gaseous RuH2(CO)3, name: tricarbonyldihydridoruthenium
functional: ωB97X-D3(BJ)
minimum C-Ru-H angle: 82 °
∠(C–Ru–H)_max: 175 °
H–Ru–H interatomic angle: 87 °